GGA-PBEsol run on Ta at the Σ7 (321)/[-111] symmetric tilt GB in bcc Mo, 1 solute atom per 0.93 nm² (remark: the same calculation in r2SCAN missed its lab check) finished: solute binding energy at the most stable site relative to a substitutional site in bulk Mo, negative if bound = -0.18 eV